[r2SCAN+rVV10] C6H4N2O7U (P212121): avg. Bader vol. (U) = 14.8 Å^3, avg. Bader vol. (C) = 7.4 Å^3, avg. Bader vol. (O) = 17.0 Å^3, avg. Bader vol. (N) = 13.4 Å^3, avg. Bader vol. (H) = 3.5 Å^3
[DFT (r2SCAN)] NbRhZn (P63/mmc): avg. Bader vol. (Nb) = 14.0 Å^3, avg. Bader vol. (Rh) = 18.3 Å^3, avg. Bader vol. (Zn) = 12.3 Å^3
[DFT (r2SCAN)] RbLi2P (Pmmn): avg. Bader vol. (Rb) = 32.2 Å^3, avg. Bader vol. (Li) = 4.0 Å^3, avg. Bader vol. (P) = 53.2 Å^3
[DFT (r2SCAN)] VWAsP (Pmn21): avg. Bader vol. (V) = 9.8 Å^3, avg. Bader vol. (W) = 14.9 Å^3, avg. Bader vol. (As) = 18.5 Å^3, avg. Bader vol. (P) = 16.8 Å^3
[DFT (r2SCAN)] RuZn2 (I41/amd): avg. Bader vol. (Ru) = 17.0 Å^3, avg. Bader vol. (Zn) = 12.0 Å^3
[DFT (r2SCAN)] Mg4Sn5 (I4/mmm): avg. Bader vol. (Mg) = 12.9 Å^3, avg. Bader vol. (Sn) = 33.8 Å^3
[r2SCAN+U+rVV10] Cu2PtF6 (C2/c): avg. Bader vol. (Cu) = 10.2 Å^3, avg. Bader vol. (Pt) = 15.7 Å^3, avg. Bader vol. (F) = 12.4 Å^3
[DFT (r2SCAN)] Mn3CoRh2As3 (Amm2): avg. Bader vol. (Mn) = 11.1 Å^3, avg. Bader vol. (Co) = 11.9 Å^3, avg. Bader vol. (Rh) = 16.7 Å^3, avg. Bader vol. (As) = 17.1 Å^3
[DFT (r2SCAN)] AuGeSiP3 (Cm): avg. Bader vol. (Au) = 23.9 Å^3, avg. Bader vol. (Ge) = 16.5 Å^3, avg. Bader vol. (Si) = 9.5 Å^3, avg. Bader vol. (P) = 23.0 Å^3
[r2SCAN+rVV10] Cs2Li2UTe4 (C2/m): avg. Bader vol. (Cs) = 40.0 Å^3, avg. Bader vol. (Li) = 4.0 Å^3, avg. Bader vol. (U) = 23.2 Å^3, avg. Bader vol. (Te) = 51.5 Å^3
[DFT (r2SCAN)] CaPtNpO6 (P-31c): avg. Bader vol. (Ca) = 12.2 Å^3, avg. Bader vol. (Pt) = 12.5 Å^3, avg. Bader vol. (Np) = 14.1 Å^3, avg. Bader vol. (O) = 14.3 Å^3
[DFT (r2SCAN)] Ba4AgIn (P4/mmm): avg. Bader vol. (Ba) = 44.4 Å^3, avg. Bader vol. (Ag) = 47.5 Å^3, avg. Bader vol. (In) = 54.3 Å^3
[DFT (r2SCAN)] ScNi5As (P4/mmm): avg. Bader vol. (Sc) = 9.3 Å^3, avg. Bader vol. (Ni) = 13.0 Å^3, avg. Bader vol. (As) = 14.8 Å^3
[DFT (r2SCAN)] L12 TmAl3: avg. Bader vol. (Tm) = 15.9 Å^3, avg. Bader vol. (Al) = 19.3 Å^3
[r2SCAN+rVV10] C4H2Cl2N4O2 (C2/c): avg. Bader vol. (C) = 6.8 Å^3, avg. Bader vol. (H) = 2.7 Å^3, avg. Bader vol. (O) = 15.8 Å^3, avg. Bader vol. (N) = 13.8 Å^3, avg. Bader vol. (Cl) = 28.1 Å^3
[DFT (r2SCAN)] Cu8SnS8 (P-4m2): avg. Bader vol. (Cu) = 12.7 Å^3, avg. Bader vol. (Sn) = 18.3 Å^3, avg. Bader vol. (S) = 22.6 Å^3
[r2SCAN+rVV10] InTi4Te8 (R3m): avg. Bader vol. (In) = 23.7 Å^3, avg. Bader vol. (Ti) = 11.6 Å^3, avg. Bader vol. (Te) = 37.6 Å^3
[r2SCAN+rVV10] Y5Sn2Bi2 (Cmce): avg. Bader vol. (Y) = 18.3 Å^3, avg. Bader vol. (Sn) = 39.0 Å^3, avg. Bader vol. (Bi) = 45.6 Å^3
[r2SCAN+rVV10] C20H14F4I2N2O4 (P-1): avg. Bader vol. (C) = 9.2 Å^3, avg. Bader vol. (H) = 6.6 Å^3, avg. Bader vol. (O) = 15.9 Å^3, avg. Bader vol. (N) = 14.7 Å^3, avg. Bader vol. (I) = 40.4 Å^3, avg. Bader vol. (F) = 16.2 Å^3
[DFT (r2SCAN)] YWFe6Co5 (Imm2): avg. Bader vol. (Y) = 14.2 Å^3, avg. Bader vol. (W) = 16.2 Å^3, avg. Bader vol. (Fe) = 12.4 Å^3, avg. Bader vol. (Co) = 13.0 Å^3
[r2SCAN+rVV10] Ni2PtSe6 (C2/m): avg. Bader vol. (Ni) = 10.6 Å^3, avg. Bader vol. (Pt) = 17.6 Å^3, avg. Bader vol. (Se) = 22.0 Å^3
[DFT (r2SCAN)] Mg3In6Ga2 (I4/mmm): avg. Bader vol. (Mg) = 8.6 Å^3, avg. Bader vol. (In) = 30.8 Å^3, avg. Bader vol. (Ga) = 28.5 Å^3
[DFT (r2SCAN)] CrMn5Co6 (Immm): avg. Bader vol. (Cr) = 10.5 Å^3, avg. Bader vol. (Mn) = 10.9 Å^3, avg. Bader vol. (Co) = 12.7 Å^3
[DFT (r2SCAN)] Ta3AuN (Cmcm): avg. Bader vol. (Ta) = 14.6 Å^3, avg. Bader vol. (Au) = 21.5 Å^3, avg. Bader vol. (N) = 9.8 Å^3
[DFT (r2SCAN)] YCu9In2 (R-3m): avg. Bader vol. (Y) = 14.8 Å^3, avg. Bader vol. (Cu) = 13.5 Å^3, avg. Bader vol. (In) = 18.6 Å^3
[DFT (r2SCAN)] LiZn2InS4 (I-42m): avg. Bader vol. (Li) = 3.5 Å^3, avg. Bader vol. (Zn) = 13.4 Å^3, avg. Bader vol. (In) = 18.7 Å^3, avg. Bader vol. (S) = 29.7 Å^3
[DFT (r2SCAN)] Ca3MgCu2 (C2/m): avg. Bader vol. (Ca) = 23.2 Å^3, avg. Bader vol. (Mg) = 21.5 Å^3, avg. Bader vol. (Cu) = 38.9 Å^3
[DFT (r2SCAN)] Mg3Pd2In2 (R-3m): avg. Bader vol. (Mg) = 6.9 Å^3, avg. Bader vol. (Pd) = 31.1 Å^3, avg. Bader vol. (In) = 25.8 Å^3
[DFT (r2SCAN)] ordered Mg0.5Zn0.5Pt3 (P4/mmm): avg. Bader vol. (Mg) = 4.9 Å^3, avg. Bader vol. (Pt) = 17.5 Å^3, avg. Bader vol. (Zn) = 9.7 Å^3
[r2SCAN+rVV10] Y3Bi2Se (Immm): avg. Bader vol. (Y) = 17.1 Å^3, avg. Bader vol. (Bi) = 43.0 Å^3, avg. Bader vol. (Se) = 34.6 Å^3
[r2SCAN+rVV10] Fr2LiAlAs2 (Ibam): avg. Bader vol. (Fr) = 41.5 Å^3, avg. Bader vol. (Li) = 4.0 Å^3, avg. Bader vol. (Al) = 7.8 Å^3, avg. Bader vol. (As) = 42.2 Å^3
[r2SCAN+rVV10] GeI2O6F2 (P21): avg. Bader vol. (Ge) = 5.8 Å^3, avg. Bader vol. (I) = 15.0 Å^3, avg. Bader vol. (O) = 14.1 Å^3, avg. Bader vol. (F) = 12.7 Å^3